Simulation summary

Compound & Symmetry & System & Functional & Remark & Result \\
\hline
O'3-sodium nickel oxide & - & - & HSE & - & free path beyond which half of the heat is carried at 300 K by the Boltzmann equation in HSE06 18.1 nm; share of the heat-carrying phonons' scattering that is by four-phonon collisions at 300 K by the Boltzmann equation in HSE06 9.6 %; rise in the lattice thermal conductivity in HSE06 at 300 K with one isotope of each element 1.6 % \\
ZnAgCa3 & P2_1/m & gap: HSE06, wavelength: 365, period: 100, width: 30, height: 150 & an index that was given by hand & with an index that was given by hand & wire-grid extinction ratio at 365 nm 10.0 dB; wire-grid transmittance at 365 nm 52 %; film's refractive index n at 365 nm 1.03; film's extinction coefficient k at 365 nm 1.69 \\